Simulation summary

Hf2Pd2Ag2InAl (space group P-4m2) / r2SCAN / imaginary part of the interband dielectric function at 3 eV 11 / imaginary part of the interband dielectric function at 5 eV 10
α-ThP2O7 / r2SCAN / Th-site Vzz 3.97 ×10²¹ V/m² / ηQ(Th) 0.00 / absolute value of the nuclear quadrupole coupling constant of thorium 299 MHz / highest zero-field quadrupole resonance frequency of the Th nuclei 89.6 MHz / P-site Vzz 5.77 ×10²¹ V/m² / ηQ(P) 0.00
cubic intermetallic ScMg3 (space group Pm-3m, cubic) / r2SCAN / net magnetic moment μ 0.0 μB/atom
monoclinic Rb2CePuS4 (rubidium cerium plutonium sulfide) (space group P2/m, monoclinic) / r²SCAN+rVV10 / calculated Eg^dir 0.86 eV
Heusler SnMnNi2 / r2SCAN / saturation magnetic polarisation Js 0.95 T / spin polarization at the Fermi level -22 % [experiment: saturation magnetisation 0.754 T (full Heusler, approximate value)]
orthorhombic intermetallic Y6AgZn5 (space group Cmmm, orthorhombic) / r2SCAN / reflectivity (450 nm) 46 % / reflectivity (550 nm) 47 % / reflectivity (633 nm) 49 % / reflectivity (650 nm) 49 %
monoclinic AgSnVO5 (silver tin vanadium oxide) (space group C2/c, monoclinic) / r2SCAN / electron effective mass at 4° from the c axis 1.0 m0 / b-axis electron effective mass 1.1 m0 / electron eff. mass (4° off the (100) normal) 2.0 m0
orthorhombic Ti6C4P (space group Cmcm, orthorhombic) / r2SCAN / unscreened intraband plasma energy 2.47 eV / minimum principal-axis bare plasma energy ħω_p,min 1.64 eV / lowest bulk plasmon energy 21.19 eV / solar absorptance of an opaque sample 49 % / daylight transmittance of a 10 nm film 25 % / width of the hyperbolic frequency range 0.00 eV
CaLa5Mg4 (space group P4/mmm) / r2SCAN / La–Mg nearest-neighbor distance 3.41 angstrom / Ca–La nearest-neighbor distance 3.85 angstrom
tetragonal Y2RhAl4Ge2 (yttrium rhodium aluminum germanide) (space group I4/mmm, tetragonal) / r2SCAN / calculated E_gap 0.0 eV
NiPd (space group R-3m) / r2SCAN / unscreened plasma frequency 6.32 eV / RMS Fermi velocity 6.46 ×10⁵ m/s / ρλ 9.52 ×10⁻¹⁶ Ω m² / lowest free-carrier plasma energy 5.38 eV / Drude plasma energy (maximum over directions) 6.74 eV / best-axis ρλ 8.36 ×10⁻¹⁶ Ω m²
tetragonal intermetallic Fe2RhAu (space group P4/mmm, tetragonal) / r2SCAN / reflectivity (450 nm) 56 % / reflectivity (550 nm) 61 % / reflectivity (633 nm) 67 % / reflectivity (650 nm) 67 %
orthorhombic FePS (space group Pmn2_1, orthorhombic) / r2SCAN / small-sphere absorption in water over the 400–700 nm range 7.6 μm²/μm³ / small-sphere absorption in water over the 700–1350 nm range 2.9 μm²/μm³
CaMgAgIn (space group F-43m) / r2SCAN / calculated E_gap 0.0 eV
tetragonal Co8Si (cobalt silicide) (space group I4/mmm, tetragonal) / r2SCAN / volume scaling exponent of the magnetic moment 0.53 / bulk modulus B 196 GPa
tetragonal SrRh2Ge2 (strontium rhodium germanide) (space group I4/mmm, tetragonal) / r2SCAN / 4d orbital population per Rh atom (occupied states) 8.4 / barycentre of the filled part of the Rh 4d band referenced to the Fermi energy -3.01 eV / 4s orbital population per Ge atom (occupied states) 1.5 / barycentre of the filled part of the Ge 4s band referenced to the Fermi energy -9.16 eV / 4p orbital population per Ge atom (occupied states) 2.9 / barycentre of the filled part of the Ge 4p band referenced to the Fermi energy -3.50 eV